Calculated properties

Formula	Symmetry	Case	Functional	Result
AuCu3	I4/mmm	(100) surface plane, thickness t = 5.6 Å	r2SCAN meta-GGA	mean distance to the nearest neighbour 2.583 Å; distance between the film's outermost nuclei 3.816 Å; shortest distance between two atoms 2.564 Å
Sn3Si5C3Ge5	Pm	-	HSE06 hybrid DFT	density of states within about 0.4 eV of the Fermi level 0.053 states/eV per atom